Simulation summary

Co3 Ni4 Ru1 Si4 in #2, under biaxial strain of +1% in the (100) plane
functional: PBEsol
DOS within ~0.4 eV of EF: 0.791 states/eV per atom
E_strain: 2.405 meV atom⁻¹
average in-plane stress (tensile positive): 3.512 GPa

Ba3 Ge3 Pb2 Si1 Sr3 in #5
functional: GAM
DOS within ~0.4 eV of EF: 0.643 states/eV per atom